Computed values

aqueous conversion of [Cd(NH2OH)(H2O)5]²⁺ (octahedral, singlet, ligand bound by 1 amine N, protonated at O on N) to [Cd(NH2OH)(H2O)4]²⁺ (trigonal bipyramidal, singlet, ligand bound by 1 amine N, protonated at O on N), balanced by liquid water; ligand, in any protonation state: hydroxylamine by LC-ωPBE-D3(BJ)/SMD//B3LYP-D4 with no outer waters (remark: not checked against measurements) → standard free energy change ΔG° at 25 °C 7.5 kJ mol⁻¹
aqueous conversion of [Ca(C2H6O7P2)(H2O)5] (capped trigonal prismatic, singlet, ligand bound by 2 phosphoryl O, protonated at alcohol O and phosphoryl O ×2) to [Ca(C2H6O7P2)(H2O)4] (octahedral, singlet, ligand bound by 2 phosphoryl O, protonated at alcohol O and phosphoryl O ×2), balanced by liquid water; ligand, in any protonation state: 1-hydroxyethane-1,1-diphosphonate by LC-ωPBE-D3(BJ)/SMD//B3LYP-D4 with no outer waters (remark: not checked against measurements) → standard free energy change ΔG° at 25 °C 11.5 kJ mol⁻¹